1. zero-bias MIM junction of FE Hf₀.₅Zr₀.₅O₂(001) (Pca2_1) with Mo(110) on both sides, 8 cation planes thick, ordered alloy, bcc Mo strained to fit the film, abrupt single-domain model, polarization counted from cubic fluorite, with 1/2 O removed and 1/2 F added for each outermost cation at its top interface: RPBE on r2SCAN+rVV10 geometries (remark: not checked against measurements; such voltages were far off in lab checks, mostly with the wrong sign) built-in voltage (top electron barrier minus bottom, at zero displacement field) 0.01 V
2. a shorted capacitor of wurtzite AlN (0001) between Pt(111) electrodes, 8 cation planes thick, fcc Pt strained to fit the film, abrupt single-domain model, with 1/3 H added for each outermost cation at its top interface: LDA on r2SCAN+rVV10 geometries (remark: not checked against measurements; an electrode reconstructed; such voltages were far off in lab checks, mostly with the wrong sign) built-in voltage (top electron barrier minus bottom, at zero displacement field) -0.10 V
3. w-Al₀.₆₇Sc₀.₃₃N(0001) capacitor (Pt(111) electrodes, shorted, V = 0), 8 cation planes thick, ordered alloy with zigzag chains of the rarer cation, fcc Pt strained to fit the film, abrupt single-domain model, with Nb in place of the metal of the electrode's first plane at its top interface: RPBE on r2SCAN+rVV10 geometries (remark: not checked against measurements; an electrode reconstructed; such voltages were far off in lab checks, mostly with the wrong sign) built-in voltage (top electron barrier minus bottom, at zero displacement field) -0.70 V